Simulation summary

Calculations on calcium- and titanium-codoped wurtzite AlN, with 8.33% and 8.33% of cation sites occupied, respectively ((0001) layer under equibiaxial strain of +1%, one Al40Ca4Ti4N48 special quasi-random cell, domain-wall-free polarity inversion through the h-BN-like layered structure) with r²SCAN+rVV10 (remark: not checked against measurements) yield a polarization switching barrier of 297.0 meV per formula unit, an energy of the switched state relative to the initial state, with the dopant sites unchanged of 15.4 meV per formula unit and a spontaneous polarization Ps (half the switched charge along c) of 121.8 μC/cm2. With HSE06 on r²SCAN geometries, we obtain for a Ga atom (bonded to 4 O; to 5 O without the defect; 2.28 Å from the defect) at an O vacancy (charge +2; the missing O was bonded to 1 In, 1 Ga and 2 Zn; nearest metals Ga at 2.3 Å, Zn at 2.3 Å, Zn at 2.5 Å, In at 2.6 Å and Zn at 3.1 Å) in amorphous In-Ga-Zn oxide (In:Ga:Zn = 3:2:1) (remark: such values missed their lab check; a learned potential made the glass) a ⁷¹Ga quadrupolar coupling constant C_Q of -19.8 MHz. With LDA, we obtain for BaZrO3 perovskite (2 N_O + 1 O vacancy per 8 f.u.) (stress-free P1 cell, most stable ordering found, pseudocubic frame with a ≤ b ≤ c) (remark: not checked against measurements) a cell parameter a of 4.143 Å, a b lattice parameter of 4.152 Å, a c-axis lattice constant of 4.165 Å, a volume per formula unit of 71.65 Å3, an average inter-octahedral bond angle at the shared anions of 170.3 deg and a largest absolute difference between a cell angle and 90° of 0.1 deg. With r²SCAN-D4//ωB97X-D3(BJ), we obtain for gaseous Cr(CO)5(NH3) (name: amminepentacarbonylchromium) (remark: not checked against measurements) a vertical electron affinity of 0.71 eV, an adiabatic electron affinity (optimised anion fragmented but still loosely held together) of 1.33 eV and a vertical detachment energy of the anion (weakly bound fragments) of 2.63 eV. Calculations on Cd on Ga's site next to Cd on Ga's site in wurtzite GaN in P63mc (charge -1, spin 1/2, about Cs symmetry, nucleus: Ga with 4 N at 1.90 to 1.96 Å, 3.09 Å from the atom with the most spin) with HSE06 yield an e²qQ/h for ⁶⁹Ga of -9.95 MHz, a ηQ of 0.15, an integrated spin magnetization in the atom's Voronoi volume of -0.004 electrons, a s contribution to the site's PAW-sphere spin magnetisation of -0.001 electrons, a p-orbital spin population in the atom's PAW sphere of -0.002 electrons and a d-orbital spin population in the atom's PAW sphere of -0.001 electrons. With LAK on r²SCAN geometries, we obtain for an O atom (bonded to 2 Ga and 1 Zn; 3.52 Å from the defect) at interstitial H (charge +1; as a hydroxyl; nearest metals Zn at 2.4 Å, Zn at 2.4 Å, Zn at 2.6 Å, Ga at 2.7 Å and Zn at 2.7 Å) in amorphous Ga-Zn oxide (Ga:Zn = 1:1) (remark: such values missed their lab check; a learned potential made the glass; includes a lasting rearrangement of the glass) an electric quadrupole coupling constant C_Q of the O-17 nucleus of 5.54 MHz. Calculations on the reaction Hf(NEtMe)4 → Hf(NEtMe)3* + NEtMe* (dissociative adsorption) on m-HfO2(-111) (clean) (1.31 nm² supercell) with r²SCAN+rVV10 (remark: this method missed its lab check on barriers; a higher saddle may lie on the way; a lower path may exist; crowded by its periodic images; the saddle covers only a later part of the step; the saddle covers only part of the step) yield a backward reaction barrier of 0.57 eV. Calculations on a shorted MIM capacitor with a wurtzite Al0.67Sc0.33N(0001) dielectric and Mo(110) electrodes (8 cation planes thick, ordered alloy with zigzag chains of the rarer cation, bcc Mo strained to fit the film, abrupt single-domain model, with Sc in place of all the outermost cations at its top interface, at the top electrode) with PBEsol with a finer k-mesh on r²SCAN+rVV10 geometries (remark: the same calculation in r2SCAN+rVV10 missed its lab check; carriers spilled into the film in r2SCAN+rVV10, so barriers and fields reflect a pinned band edge, not the interface; includes any change in the interface's bonding) yield an electron barrier with polarization pointing away from the electrode minus that with it pointing toward the electrode of -2.36 eV. Calculations on the reaction Ir(hfac)(CO)2(g) + BH3(g) → Ir(s) + BH2OC(CF3)(CHC(CF3)(O))(g) + 2 CO(g) + 1/2 H2(g) (hfac: hexafluoroacetylacetonate) with optB88-vdW//rev-vdW-DF2 (remark: this method missed its lab check, putting depositions too far uphill) yield a reaction energy (electronic) of -0.37 eV, a ΔG_rxn (200 °C, each gas at 1 bar) of -1.42 eV, a ΔG_rxn (300 °C, each gas at 1 bar) of -1.62 eV and a ΔG_rxn (400 °C, each gas at 1 bar) of -1.82 eV. With r2SCAN, we obtain for an O atom (bonded to 3 In and 1 Ga; 2.69 Å from the defect) at an O vacancy holding two H (charge +2; as one H on metal and a hydroxyl; the missing O was bonded to 1 In and 2 Ga; nearest metals Ga at 1.8 Å, Ga at 2.0 Å, In at 2.6 Å, In at 3.3 Å and In at 3.3 Å) in amorphous In-Ga oxide (In:Ga = 2:1) (remark: not checked against measurements; a learned potential made the glass; includes a lasting rearrangement of the glass; without the cell's charged background, about 0.2 eV higher per unit of positive charge; with the core hole its sign may differ) an O 1s binding energy shift without final-state effects, relative to the O average in the defect-free film of 0.61 eV and an initial-state O 1s core-level binding energy shift relative to the same atom in the defect-free structure of 0.09 eV. Calculations on an O atom (bonded to 2 In and 2 Ga; 2.94 Å from the defect) at interstitial H (charge -1; as a hydroxyl; nearest metals Ga at 2.3 Å, Ga at 2.7 Å, Ga at 2.7 Å, Ga at 2.7 Å and In at 2.8 Å) in amorphous In-Ga oxide (In:Ga = 1:5) with r2SCAN (remark: such values missed their lab check; a learned potential made the glass; metals trap two of the electrons, and in HSE06 such forms are almost never as stable as charge +1; includes a lasting rearrangement of the glass) yield an electric quadrupole coupling constant C_Q of the O-17 nucleus of 1.34 MHz and an asymmetry parameter η of the electric field gradient tensor of 0.79. Calculations on a loss peak (mostly the symmetric C-H stretch of CH3 bonded to Si) in the infrared difference spectrum (after less before, reacting groups only, field normal to the surface, 20 cm-1 line width) of the step O-SiMe3* + SiCl4 → O-SiCl3* + SiMe3Cl (earlier: SiMe3(NMe2) binds at O-H and loses NMe2 as HNMe2) on α-cristobalite SiO2(101) surface with 4.9 single silanol groups per nm² (1.6 nm² surface cell) with r²SCAN+rVV10 (remark: such values missed their lab check in r2SCAN+rVV10; the product may have lower forms) yield a wave number (harmonic) of 3010 cm^-1. Calculations on the etch step *PH2 + *PH → *P + PH3(g) (PH3 forming from PH2 and a neighbouring PH; once the site has reacted with 3 HBr) on adsorbate-free GaP(110) (cell area 1.25 nm²) with HSE06-D3(BJ)//r²SCAN+rVV10 (remark: its k-points omit Γ, so the gap may be too wide; the initial surface may have a lower form) yield a calculated band gap of the thin slab before the reaction step, including surface states of 2.16 eV, a position of the slab's highest filled level prior to reaction, with the vacuum level set to zero of -6.50 eV and a LUMO level of the slab before the etch step (E_vac = 0) of -4.35 eV. Calculations on the gas-phase reaction Fe(CO)4(NCMe) → Fe(CO)3(NCMe) + CO (NCMe: acetonitrile) with ωB97M-V//PBE0-D3(BJ) (remark: this method missed its lab check; unsure, as CCSD(T) disagrees; a ground state's spin is unsure) yield a ΔGr at 500 K and 1 bar of 2 kJ mol⁻¹ and a ΔGr at 700 K and 1 bar of -36 kJ mol⁻¹. With harmonic transition-state theory on r²SCAN+rVV10//rev-vdW-DF2, we obtain for the decomposition of chemisorbed or physisorbed CH2C(O)CHCCH to surface-bound CH2C(O)CHCC and H on Al/Ru-terminated RuAl(110) (remark: the same calculation in rev-vdW-DF2 missed its lab check on barriers; the slab's lower magnetic state isn't used) a log10 of the forward rate constant in s⁻¹ at 200 °C of 9.5, a log10 of the forward rate constant in s⁻¹ at 300 °C of 10.1, a log10 of the forward rate constant in s⁻¹ at 400 °C of 10.6 and a 300 °C reverse rate constant per site at unit coverages, log10(k/s⁻¹) of 6.5. Calculations on a Ga dangling bond (backed by three N) with Ge in place of the Ga near the interface of HfO2 on GaN(0001) (0.7 Å into the GaN from its (0001) gallium-face interface with HfO2 (interface 1)) with HSE06 (remark: one site in one model) yield a total spin moment in charge state +1 of 1 μB, a d(Ge–N), shortest bond of the Ge atom, q = +1 of 1.900 Å, a q_IAO(Ge), charge state +1 of 0.98 e and a largest local magnetic moment by Hirshfeld analysis, on Ge, charge state +1 of 0.53 μB.